First-principles data

| compound | symmetry | system | method | remark | result |
|---|---|---|---|---|---|
| Cd4Hg3SeTe6 | R3m | - | Stillinger-Weber (force field) | - | lowest optical phonon at the zone centre (negative if imaginary) 19.09 cm⁻¹ |
| CuCoAl2 | Fm-3m, cubic | lattice parameters set to IrCoAl2 values | r²SCAN | doubtful | lowest optical phonon at the zone centre (negative if imaginary) 158.7 cm⁻¹ |
| Ti3Hf2W3Si8 | Pmm2, orthorhombic | - | PET-OMat-S (machine-learned potential) | - | lowest optical phonon at the zone centre (negative if imaginary) 47.87 cm⁻¹ |
| cubic diamond (carbon) | - | (001) plane strained biaxially by +2.4% | PET-MAD-S 1.6 (machine-learned potential) | - | lowest optical phonon at the zone centre (negative if imaginary) 1211 cm⁻¹ |
| LuTlPI | R3m, rhombohedral | (0001) plane strained biaxially by -3.6% | PBE+D3(BJ) | - | lowest optical phonon at the zone centre (negative if imaginary) 48.88 cm⁻¹ |
| Al2AsSb | P-4m2, tetragonal | - | PBEsol+D3(BJ)+SOC | - | lowest optical phonon at the zone centre (negative if imaginary) 68.48 cm⁻¹ |
| PdNiCuAg | Cm, monoclinic | - | EAM (force field) | - | lowest optical phonon at the zone centre (negative if imaginary) 89.99 cm⁻¹ |
| BSb (boron antimonide) | - | two-dimensional (2D) nanosheet, biaxially strained in plane by +2% | r²SCAN | - | lowest optical phonon at the zone centre (negative if imaginary) 118.2 cm⁻¹ |
| MgZnSeTe | Pmm2 | +1.5% biaxial strain in the (001) plane | r²SCAN | - | lowest optical phonon at the zone centre (negative if imaginary) 64.10 cm⁻¹ |
| Na6LiAuS4 | C2/m | - | GGA-PBE | - | lowest optical phonon at the zone centre (negative if imaginary) -41.11 cm⁻¹ |
| YAlGa2N4 | Pm, monoclinic | - | PET-OMat-S+D3(BJ) (machine-learned potential) | - | lowest optical phonon at the zone centre (negative if imaginary) 111.8 cm⁻¹ |
| GeSi5C5Sn | Cm | - | MACE-MPA-0 (machine-learned potential) | - | lowest optical phonon at the zone centre (negative if imaginary) 119.7 cm⁻¹ |
| Zn2SSe | R3m | - | GGA-PBEsol | - | lowest optical phonon at the zone centre (negative if imaginary) 60.71 cm⁻¹; mean electronic relative permittivity 6.745; long-wavelength refractive index (mean over directions) 2.597 |
| Ga4P3Sb | Cm, monoclinic | - | PET-OMat-S (machine-learned potential) | - | lowest optical phonon at the zone centre (negative if imaginary) 53.83 cm⁻¹ |
| Hg5Zn3S4Se4 | Cm | - | PET-MAD-S 1.6 (machine-learned potential) | - | lowest optical phonon at the zone centre (negative if imaginary) 11.54 cm⁻¹ |
| BaCaNb2O6 | P4/mmm, tetragonal | - | SevenNet-l3i5 (machine-learned potential) | - | lowest optical phonon at the zone centre (negative if imaginary) -99.12 cm⁻¹ |
| t-tellurium | - | (10-10) plane strained biaxially by -0.75% | GGA-PBE | - | lowest optical phonon at the zone centre (negative if imaginary) 81.43 cm⁻¹ |
| MgInGe | F-43m, cubic | - | GGA-PBEsol | - | lowest optical phonon at the zone centre (negative if imaginary) 127.3 cm⁻¹ |
| PbTiI6 | R3, rhombohedral | - | vdW-DF2 | - | lowest optical phonon at the zone centre (negative if imaginary) 28.11 cm⁻¹ |
| Mg2HgSn2S5 | I4/mmm | - | SevenNet-0 (machine-learned potential) | - | lowest optical phonon at the zone centre (negative if imaginary) -29.79 cm⁻¹ |
| ZrTa2MoSi8 | C222, orthorhombic | - | PET-OMAD-S (machine-learned potential) | - | lowest optical phonon at the zone centre (negative if imaginary) 123.2 cm⁻¹ |
| ReFeB8 | C2/m | - | PET-OMat-S (machine-learned potential) | - | lowest optical phonon at the zone centre (negative if imaginary) 174.2 cm⁻¹ |
| Li3Cd | Fm-3m, cubic | lattice parameters set to Li3Pt values | GGA-PBE | - | lowest optical phonon at the zone centre (negative if imaginary) 264.6 cm⁻¹ |
| ScAl2N3 | Immm | on the lattice of GaAl2N3 | GGA-PBEsol | - | lowest optical phonon at the zone centre (negative if imaginary) 250.1 cm⁻¹; mean electronic relative permittivity 6.891; long-wavelength refractive index (mean over directions) 2.625 |
| Sn2GeSi | P-4m2, tetragonal | - | GGA-PBEsol | - | lowest optical phonon at the zone centre (negative if imaginary) 57.99 cm⁻¹ |
| Pb2SeTe | R-3m, rhombohedral | at 0.5 GPa | GGA-PBEsol | - | lowest optical phonon at the zone centre (negative if imaginary) 50.72 cm⁻¹ |
| Bi2S3 | R-3m | -1.5% biaxial strain in the (0001) plane | optB88-vdW | - | lowest optical phonon at the zone centre (negative if imaginary) 42.67 cm⁻¹ |
| MgTe3 | P-421m, tetragonal | - | PET-OMat-S (machine-learned potential) | - | lowest optical phonon at the zone centre (negative if imaginary) 31.51 cm⁻¹ |
| ZrN (zirconium nitride) | P63/mmc, hexagonal | - | GGA-PBE | - | lowest optical phonon at the zone centre (negative if imaginary) 169.5 cm⁻¹ |
| beta-silicon carbide | - | +3% equibiaxial strain in (001), other strain components zero | Tersoff (force field) | - | lowest optical phonon at the zone centre (negative if imaginary) 893.0 cm⁻¹ |
| Hg2SeTe | P-4m2, tetragonal | -1.5% [001] uniaxial strain | Stillinger-Weber (force field) | - | lowest optical phonon at the zone centre (negative if imaginary) 58.23 cm⁻¹ |
| CuNbO3 | R3c, rhombohedral | - | MACE-MPA-0+D3(BJ) (machine-learned potential) | - | lowest optical phonon at the zone centre (negative if imaginary) -33.55 cm⁻¹ |